Calculated properties

a polar o-phase (Pca21) HfO₂ (100) film with 6 layers of metal ions and vacuum on both sides (polar axis c, 1×2 cell, bare, doped with 1 Al for Hf and 1 F for O per 51 Å² cell, dopants in the middle layers) was studied in LDA on r2SCAN+rVV10 geometries (remark: not checked against measurements; the doped film is only metastable; includes a rearrangement of a face), where its dopant solution energy per Al atom, referenced to α-Al2O3 and HF consumed and monoclinic HfO₂ and H₂O released equals -0.158 eV per Al and its unsigned change in vacuum-level step relative to the undoped film equals 0.15 eV. Within r2SCAN, a (101) slab of tetragonal Bi₂O₂Se (bismuth oxyselenide) (I4/mmm, tetragonal) (anti-ThCr2Si2-type structure, 18.6 Å slab, relaxed in the 1×1 cell, cut between atomic planes 1.10 Å apart, with Bi outermost on both sides, for the O atom 1.98 Å below the outermost atom) is found to have an outward relaxation relative to the bulk-terminated position of 0.04 Å, a lateral displacement relative to the bulk-terminated position of 0.17 Å, a net Bader charge of -1.22 e and a closest O-Bi contact of 2.171 Å. Within HISS, an O-vacancy complex with 2 N in place of 2 neighboring O, near the interface between amorphous Al₂O₃ and the amorphous InGaZnO₄ beneath it (distance from interface 1 into the amorphous Al₂O₃: 0.6 Å) (remark: one site in one model; shallow levels aren't counted; involves a charge at which two N have bonded as N2 or its anion; includes a wider rearrangement of the stack) is found to have an equilibrium trap charge state with EF at Ev of a-InGaZnO₄ of 6 e. Boron trapped by the titanium vacancy in tetragonal Ti₂N (dititanium nitride) (P4₂/mnm, tetragonal) (B coordinated by 1 N) was studied in r2SCAN, where its lowest of the three local vibrational mode energies of B (host atoms fixed) equals 55 meV, its ħω_2 of B in the frozen host (ω1 ≤ ω2 ≤ ω3) equals 57 meV and its ħω_max of the three B modes (fixed host) equals 78 meV. Within r2SCAN+rVV10, Ta(NtBu)(NEt2)3 adsorbed on hydroxylated bixbyite In2O3(111), with 3.4 bridging OH per nm² (coverage 0.56 per nm², intact) is found to have a total Bader charge summed over the adsorbate atoms, net of nuclear charge of 0.02 e and a vacuum level shift upon adsorption of -0.24 eV. Sc segregated to a substitutional site at the Σ5 (210)[001] STGB in fcc Cu (uniaxial tensile strain along the GB normal at 0 K with fixed transverse dimensions, one scandium atom per 0.14 nm² of GB, bicrystal of 30 sites, 3.6 Å wide at its narrowest, 12 Å between GBs) was studied in RPBE (remark: not checked against measurements), where its last normal stress before it first gives way equals 8.5 GPa. Within r2SCAN+rVV10, perovskite SrTiO3 with 2 Na for Sr and 1 O vacancy in 8 formula units (lowest arrangement found, stress-free, space group P1) (remark: not checked against measurements; its symmetry isn't settled) is found to have a normalised weight w_O at the valence band edge of 0.99 and a Ti contribution to the conduction band minimum of 0.94. the aqueous conversion of [Sn(C3H2O4)2]²⁻ (seesaw, singlet, ligand bound by 4 carboxyl O) to [Sn(C3H2O4)2(H2O)]²⁻ (seesaw, singlet, ligand bound by 3 carboxyl O) (balanced by liquid water; ligand, in any protonation state: malonate) was studied in LC-ωPBE-D3(BJ)/SMD//B3LYP-D4 with no outer waters (remark: not checked against measurements), where its standard Gibbs energy change at 25 °C equals 27.1 kJ/mol.